First-principles data

[rev-vdW-DF2] HI adsorbate on the clean (0001) surface of cobalt, coverage 1.19 per nm², intact (remark: at best metastable, as a reacted form is lower in r2SCAN+rVV10): min. d(I–Co), adsorbate I to surface Co = 2.66 Å